DFT results

lanthanum replacing hafnium paired with a vacancy of oxygen at the 180-degree domain wall on (100) in polar orthorhombic (Pca21) HfO2, with the tetragonal pattern reversed and the polar layers in register, charge +1, defect at (0, 0, 0) and (-0.25, -0.25, -0.25) of the non-polar parent's cell, 3-fold O site, one defect per 51 Å² of wall
functional: r2SCAN+rVV10
remark: the defect changes its form as the wall passes
d_min(La) in the preferred domain: 2.29 Å
QTAIM (Bader) net charge of La in its favored domain: 2.14 e